Simulation summary

* BN* dissociation to B* and N* on the Ir(211) surface: r2SCAN+rVV10//rev-vdW-DF2 (remark: the same calculation in rev-vdW-DF2 missed its lab check; the barrier may be too low, as DFT didn't follow the whole path) activation energy from the adsorbed reactant 1.29 eV
* dissociation of adsorbed SiH<sub>3</sub>SiH<sub>2</sub>SiH<sub>2</sub> into adsorbed SiH<sub>2</sub>SiH<sub>2</sub> and SiH<sub>3</sub> on the Si-terminated (112) surface of tetragonal WSi<sub>2</sub>: r2SCAN+rVV10//rev-vdW-DF2 (remark: the same calculation in rev-vdW-DF2 missed its lab check) activation energy from the adsorbed reactant 0.73 eV
* bond-breaking step that turns adsorbed CH<sub>3</sub>N(CH<sub>2</sub>)CH<sub>3</sub> into adsorbed CH<sub>3</sub>N(CH)CH<sub>3</sub> plus hydrogen adatom on Al/Rh-terminated RhAl(110): optB88-vdW//rev-vdW-DF2 (remark: the same calculation in rev-vdW-DF2 missed its lab check) activation energy from the adsorbed reactant 0.80 eV
* CH<sub>3</sub>C(CH<sub>2</sub>)CH<sub>3</sub>* ⟶ CH<sub>3</sub>C(CH<sub>2</sub>)CH<sub>2</sub>* + H* dissociation on the mixed Ru/Si-terminated (110) facet of RuSi (CsCl type): r2SCAN+rVV10//rev-vdW-DF2 (remark: the same calculation in rev-vdW-DF2 missed its lab check) activation energy from the adsorbed reactant 0.88 eV, E<sub>TS</sub> − E(gas-phase reactant) -0.07 eV
* CHC* → CH* + C* on Si-terminated Mo<sub>5</sub>Si<sub>3</sub>(110): rev-vdW-DF2 (remark: this method missed its lab check; the barrier may be far too high, as the path may not begin at the reactant's lowest pose) activation energy from the adsorbed reactant 1.70 eV
* TiF<sub>4</sub>* dissociation into TiF<sub>3</sub>* and F* on Si-terminated C54 TiSi<sub>2</sub>(111) with 8.8 Si adatoms per nm², A = 1.36 nm²: rev-vdW-DF2 (remark: this method missed its lab check on clean surfaces' barriers; DFT didn't follow the whole path; the saddle is mainly another motion than the bond's breaking) activation energy from the adsorbed reactant 0.57 eV, transition-state energy relative to the separately adsorbed products 0.61 eV, E<sub>TS</sub> − E(gas-phase reactant) 0.32 eV, ΔE<sub>TS</sub> relative to the clean surface (gas-phase reference for both) 0.37 eV
* bond-breaking step that turns adsorbed CH<sub>3</sub>N(CH<sub>2</sub>)CH<sub>2</sub> into adsorbed CH<sub>3</sub>N(CH)CH<sub>2</sub> plus hydrogen adatom on Al/Ir-terminated IrAl(110): optB88-vdW//rev-vdW-DF2 (remark: the same calculation in rev-vdW-DF2 missed its lab check) activation energy from the adsorbed reactant 1.00 eV
* the reaction SiH2N(C(CH3)(NCH3))(CH3)* → SiHN(C(CH3)(NCH3))(CH3)* + H* on Si-terminated CoSi2(111): rev-vdW-DF2 (remark: this method missed its lab check) activation energy from the adsorbed reactant 0.66 eV